DFT results

GGA-PBE run on AlSi2NbO8 [I-4m2] finished: hole mass (harmonic mean over directions) = 1.956 m_e